{"formula": "SnGeSeTe", "sg": "R3m, no. 160", "case": "(11-20)-oriented surface, thickness t = 6.3 Å", "xc": "rev-vdW-DF2", "IP [eV]": 4.7}
{"formula": "In2AsSb", "sg": "P-4m2, no. 115", "case": "Te substituting for As (Te_{As}), 1 out of 8", "xc": "r2SCAN+rVV10", "calculated ε(lowest unoccupied) − ε(highest occupied) [eV]": 0.000}
{"formula": "TiHfN2", "sg": "P4/mmm, no. 123", "xc": "GGA-PBE", "remark": "doubtful: it includes the strain energy of another functional's geometry", "E_f [eV per atom]": -1.8}
{"formula": "ZnSiCS", "sg": "R3m, no. 160", "case": "(11-20)-oriented surface, thickness t = 9.9 Å", "xc": "GGA-PBEsol", "calculated band gap [eV]": 1.0}
{"formula": "SiC3", "sg": "P-4m2, no. 115", "xc": "GGA-PBEsol", "ω_max(Γ) of the simulation cell [cm^-1]": 1051}
{"formula": "YInZn2Si2N6", "sg": "P1", "xc": "GGA-PBEsol", "E_f [eV per atom]": -0.9}
{"formula": "Ta3Ge5Si", "sg": "C2, no. 5", "case": "(001)-oriented surface, thickness t = 6.8 Å", "xc": "GGA-PBE", "surface formation energy [J/m^2]": 1.7}
{"formula": "Li15Si4", "sg": "I-43d, no. 220", "xc": "LDA", "remark": "doubtful", "density of states within about 0.4 eV of the Fermi energy [states/eV per atom]": 0.245}
{"formula": "AlGaSb2", "sg": "P-4m2", "xc": "LDA", "atomic volume [Å³ per atom]": 28}
{"formula": "chromium oxide bromide (CrOBr)", "sg": "Pmmn, no. 59", "case": "neutral Br vacancy defect (Vac_{Br}), 24 atoms per supercell", "xc": "PBE0", "calculated largest Eg near the Fermi energy [eV]": 2.238, "calculated ε(lowest unoccupied) − ε(highest occupied) [eV]": 2.238, "M_tot per cell [Bohr magnetons]": 25, "largest local spin magnetic moment μ_spin [Bohr magnetons]": 3.302}
{"formula": "ZnMgO2", "sg": "Cm, no. 8", "xc": "GGA-PBEsol", "lattice parameter a [angstrom]": 11.70, "b lattice parameter [angstrom]": 3.268, "c [angstrom]": 5.610, "mass per unit volume [g/cm^3]": 4.271, "nearest-neighbor distance averaged over all atoms [angstrom]": 1.967, "lattice angle β of the conventional cell [°]": 118.1}
{"formula": "ScGe2SbTe5", "sg": "P3m1, no. 156", "case": "neutral Sc vacancy defect (Vac_{Sc}), 36-atom supercell, referenced to the pure elements", "xc": "rVV10", "formation energy E_f [eV]": 4.1}
{"formula": "Ga2In2P3Sb", "sg": "Amm2, no. 38", "case": "Si substituting for P (Si_{P}) (site 1 of 2), 16.7% Si-doped", "xc": "GGA-PBEsol", "lattice parameter a [angstrom]": 4.130, "b lattice parameter [angstrom]": 8.046, "c [angstrom]": 11.95, "average distance from the dopant site to its 4 nearest neighbors [angstrom]": 2.502, "per-atom volume change ΔV/V0 [%]": 0.268}
{"formula": "zirconium(IV) oxide (ZrO2)", "sg": "Pca21, no. 29", "case": "(100)-oriented surface, thickness t = 5.3 Å", "xc": "rigid-ion Morse (force field)", "remark": "doubtful: a label or description may not fit the structure that was computed", "surface formation energy [J/m^2]": 2.4, "measured": "ZrO2 (amorphous): mean surface energy 0.5 J/m² (surface in air, drop solution calorimetry)"}
{"formula": "Ge7Si", "sg": "Amm2, no. 38", "case": "neutral Ge-on-Si antisite defect (Ge_{Si}), 32 atoms per supercell", "xc": "HSE06@PBE", "calculated largest Eg near the Fermi energy [eV]": 0.711, "calculated ε(lowest unoccupied) − ε(highest occupied) [eV]": 0.711}
{"formula": "MoWSe3Te", "sg": "P3m1, no. 156", "case": "I substituting for Se (I_{Se}) (site 2 of 6), 1 out of 18", "xc": "PBE+D3(BJ)", "remark": "doubtful: the moment doesn't fit the electron count, so bands are partly filled on this k-mesh", "calculated ε(lowest unoccupied) − ε(highest occupied) [eV]": 0.000}